First-principles data

1. Y5W2C7 (Cmmm): DFT-r2SCAN Y 4d orbital occupancy per atom 2.0, barycentre of the filled part of the Y 4d band referenced to the Fermi energy -3.00 eV, W 5d orbital occupancy per atom 4.6, barycentre of the filled part of the W 5d band referenced to the Fermi energy -3.03 eV, C 2p orbital occupancy per atom 3.3, barycentre of the filled part of the C 2p band referenced to the Fermi energy -3.80 eV
2. NiH₄I₂O₁₀·6H₂O (P2₁/c): r2SCAN+rVV10 O 2p orbital occupancy per atom 4.9, band center ε_2p − E_VBM of occupied O states -4.15 eV
3. KAc2NbO6 (C2/m): DFT-r2SCAN Nb 4d orbital occupancy per atom 2.6, band center ε_4d − E_VBM of occupied Nb states -3.15 eV, O 2p orbital occupancy per atom 4.8, band center ε_2p − E_VBM of occupied O states -1.64 eV
4. CrSbTe (P2₁3): DFT-r2SCAN Cr 3d orbital occupancy per atom 4.9, band center ε_3d − E_VBM of occupied Cr states -1.69 eV, Sb 5s orbital occupancy per atom 1.7, band center ε_5s − E_VBM of occupied Sb states -8.58 eV, Sb 5p orbital occupancy per atom 3.5, band center ε_5p − E_VBM of occupied Sb states -2.09 eV
5. KUS₂ (R3̄m): r2SCAN+rVV10 K 3p orbital occupancy per atom 6.0, barycentre of the filled part of the K 3p band referenced to the Fermi energy -15.23 eV, U 6d orbital occupancy per atom 2.1, U 5f orbital occupancy per atom 3.0, barycentre of the filled part of the U 5f band referenced to the Fermi energy -0.88 eV, S 3p orbital occupancy per atom 4.7
6. RbPu3F10 (C2/m): r2SCAN+U F 2p orbital occupancy per atom 5.5, band center ε_2p − E_VBM of occupied F states -5.57 eV
7. Y₃Co₂Ga₄ (C2/m): DFT-r2SCAN Y 4d orbital occupancy per atom 2.0, barycentre of the filled part of the Y 4d band referenced to the Fermi energy -2.09 eV, Co 3d orbital occupancy per atom 7.8, barycentre of the filled part of the Co 3d band referenced to the Fermi energy -2.08 eV, Ga 4s orbital occupancy per atom 1.2, barycentre of the filled part of the Ga 4s band referenced to the Fermi energy -6.50 eV
8. LiCdNp2O8 (Cmm2): r2SCAN+U O 2p orbital occupancy per atom 4.5, band center ε_2p − E_VBM of occupied O states -2.45 eV
9. Tl₂UO₂F₄ (C2/m): r2SCAN+rVV10 Tl 6s orbital occupancy per atom 1.8, band center ε_6s − E_VBM of occupied Tl states -1.96 eV, Tl 6p orbital occupancy per atom 0.4, band center ε_6p − E_VBM of occupied Tl states -3.39 eV, U 6d orbital occupancy per atom 1.6, band center ε_6d − E_VBM of occupied U states -3.70 eV
10. Y₅Pd₂Al (I4/mcm): DFT-r2SCAN Y 4d orbital occupancy per atom 1.9, barycentre of the filled part of the Y 4d band referenced to the Fermi energy -1.69 eV, Pd 4d orbital occupancy per atom 9.3, barycentre of the filled part of the Pd 4d band referenced to the Fermi energy -3.59 eV, Al 3p orbital occupancy per atom 2.7, barycentre of the filled part of the Al 3p band referenced to the Fermi energy -1.47 eV
11. Ru₂ZnSi₂ (P4/mbm): DFT-r2SCAN Ru 4d orbital occupancy per atom 7.7, barycentre of the filled part of the Ru 4d band referenced to the Fermi energy -3.10 eV, Zn 3d orbital occupancy per atom 10, barycentre of the filled part of the Zn 3d band referenced to the Fermi energy -7.84 eV, Si 3p orbital occupancy per atom 2.8, barycentre of the filled part of the Si 3p band referenced to the Fermi energy -4.75 eV
12. Ca₂Rh₂Zn (C2/c): DFT-r2SCAN Rh 4d orbital occupancy per atom 8.9, barycentre of the filled part of the Rh 4d band referenced to the Fermi energy -1.77 eV, Zn 3d orbital occupancy per atom 10, barycentre of the filled part of the Zn 3d band referenced to the Fermi energy -6.90 eV
13. Bi2NiTcO6 (P21/c): r2SCAN+U Tc 4d orbital occupancy per atom 4.8, band center ε_4d − E_VBM of occupied Tc states -3.59 eV, O 2p orbital occupancy per atom 5.0, band center ε_2p − E_VBM of occupied O states -4.07 eV
14. YMg₄Ag₅ (P4/mmm): DFT-r2SCAN Y 4d orbital occupancy per atom 2.3, barycentre of the filled part of the Y 4d band referenced to the Fermi energy -1.84 eV, Ag 4d orbital occupancy per atom 9.9, barycentre of the filled part of the Ag 4d band referenced to the Fermi energy -5.28 eV
15. ScMnPdPt (F4̄3m): DFT-r2SCAN Pt 5d orbital occupancy per atom 9.1, barycentre of the filled part of the Pt 5d band referenced to the Fermi energy -3.80 eV
16. YNiAl₂ (Cmcm): DFT-r2SCAN Y 4d orbital occupancy per atom 2.1, barycentre of the filled part of the Y 4d band referenced to the Fermi energy -2.14 eV, Ni 3d orbital occupancy per atom 8.9, barycentre of the filled part of the Ni 3d band referenced to the Fermi energy -2.17 eV, Al 3p orbital occupancy per atom 2.3, barycentre of the filled part of the Al 3p band referenced to the Fermi energy -2.83 eV
17. 1T-Gd₂CCl₂: r2SCAN+rVV10 Gd 5d orbital occupancy per atom 1.8, Gd 4f orbital occupancy per atom 7.1, band center ε_4f − E_VBM of occupied Gd states -3.89 eV, C 2p orbital occupancy per atom 3.4, band center ε_2p − E_VBM of occupied C states -0.51 eV, Cl 3p orbital occupancy per atom 5.4
18. Pd₂InSn₂ (Pmmn): DFT-r2SCAN Sn 5s orbital occupancy per atom 1.4, barycentre of the filled part of the Sn 5s band referenced to the Fermi energy -7.65 eV, Sn 5p orbital occupancy per atom 2.5, barycentre of the filled part of the Sn 5p band referenced to the Fermi energy -3.75 eV
19. AgFe(SeO3)2 (Pna21): r2SCAN+U O 2p orbital occupancy per atom 5.0, band center ε_2p − E_VBM of occupied O states -3.36 eV
20. RhGaSb (F4̄3m): DFT-r2SCAN Rh 4d orbital occupancy per atom 8.5, barycentre of the filled part of the Rh 4d band referenced to the Fermi energy -2.75 eV, Ga 4s orbital occupancy per atom 1.2, barycentre of the filled part of the Ga 4s band referenced to the Fermi energy -6.42 eV, Ga 4p orbital occupancy per atom 2.0, Sb 5s orbital occupancy per atom 1.5
21. PbGaPuO₅ (C2/c): r2SCAN+U O 2p orbital occupancy per atom 4.8, band center ε_2p − E_VBM of occupied O states -2.52 eV
22. Sc6Pd2Si (P-62m): DFT-r2SCAN Sc 3d orbital occupancy per atom 1.8, barycentre of the filled part of the Sc 3d band referenced to the Fermi energy -1.53 eV, Pd 4d orbital occupancy per atom 9.3, barycentre of the filled part of the Pd 4d band referenced to the Fermi energy -3.57 eV, Si 3p orbital occupancy per atom 3.5, barycentre of the filled part of the Si 3p band referenced to the Fermi energy -2.57 eV
23. Ba₂Cu₂F₇ (P1̄): r2SCAN+U Ba 5p orbital occupancy per atom 5.9, band center ε_5p − E_VBM of occupied Ba states -12.24 eV, Cu 3d orbital occupancy per atom 9.5, band center ε_3d − E_VBM of occupied Cu states -3.13 eV, F 2p orbital occupancy per atom 5.7, band center ε_2p − E_VBM of occupied F states -5.09 eV
24. Y₂TaRuSi₂ (P4̄m2): DFT-r2SCAN Si 3p orbital occupancy per atom 3.0, barycentre of the filled part of the Si 3p band referenced to the Fermi energy -3.01 eV
25. AuSbSe (Pm): DFT-r2SCAN Se 4p orbital occupancy per atom 4.5, barycentre of the filled part of the Se 4p band referenced to the Fermi energy -3.77 eV
26. Tl₂NiRh₃F₁₂ (R3̄m): r2SCAN+U Rh 4d orbital occupancy per atom 7.2, barycentre of the filled part of the Rh 4d band referenced to the Fermi energy -2.95 eV, F 2p orbital occupancy per atom 5.6, barycentre of the filled part of the F 2p band referenced to the Fermi energy -6.22 eV
27. Na₃NpHf₂N₆ (C2/m): DFT-r2SCAN N 2p orbital occupancy per atom 4.0, band center ε_2p − E_VBM of occupied N states -2.24 eV
28. AgAu₄In (Cmmm): DFT-r2SCAN In 5p orbital occupancy per atom 2.5, barycentre of the filled part of the In 5p band referenced to the Fermi energy -4.04 eV
29. Pd₂PtGe₂ (Cmc2₁): DFT-r2SCAN Pd 4d orbital occupancy per atom 9.3, barycentre of the filled part of the Pd 4d band referenced to the Fermi energy -3.55 eV, Pt 5d orbital occupancy per atom 9.0, barycentre of the filled part of the Pt 5d band referenced to the Fermi energy -3.56 eV, Ge 4s orbital occupancy per atom 1.4, barycentre of the filled part of the Ge 4s band referenced to the Fermi energy -9.31 eV
30. Pr₂ZnPdO₆ (P2₁/c): DFT-r2SCAN O 2p orbital occupancy per atom 5.0, band center ε_2p − E_VBM of occupied O states -2.43 eV
31. La₅Ir₂AgIn₂ (P4/mbm): DFT-r2SCAN Ag 4d orbital occupancy per atom 9.7, barycentre of the filled part of the Ag 4d band referenced to the Fermi energy -5.25 eV, In 5s orbital occupancy per atom 1.3, barycentre of the filled part of the In 5s band referenced to the Fermi energy -5.21 eV, In 5p orbital occupancy per atom 2.1, barycentre of the filled part of the In 5p band referenced to the Fermi energy -1.52 eV
32. C₁₁H₁₉Cl₄N₃O₂Sn (P1̄): r2SCAN+rVV10 Cl 3p orbital occupancy per atom 5.5, band center ε_3p − E_VBM of occupied Cl states -1.10 eV